Co_5 on hydroxylated m-HfO₂(-111) (2.3 terminal and 2.3 bridging OH groups per nm²), most stable configuration found, no reaction with the surface by DFT-PBEsol (remark: the same calculation in r2SCAN+rVV10 missed its lab check; rests on an intact structure that is metastable against reacting with the surface) → splitting energy into 3-atom + 2-atom adsorbed clusters 2.19 eV